Simulation summary

Formula & System & Functional & Remark & Expansion (+) or contraction (−) of the 1–2 cation layer spacing relative to bulk (numbering starts at the face the polarization points toward) [%] & Expansion (+) or contraction (−) of the 2–3 cation layer spacing relative to bulk (numbering starts at the face the polarization points toward) [%] & Expansion (+) or contraction (−) of the 3–4 cation layer spacing relative to bulk (numbering starts at the face the polarization points toward) [%] & Expansion (+) or contraction (−) of the 4–5 cation layer spacing relative to bulk (numbering starts at the face the polarization points toward) [%] \\
\hline
slab model of the orthorhombic Pca21 HfO2 (111) surface (free-standing, 5 cation layers) & polar axis along c, under +3% biaxial strain, clean surfaces & r²SCAN+rVV10 & this method missed its lab check & -2.2 & 0.2 & -0.8 & -1.9 \\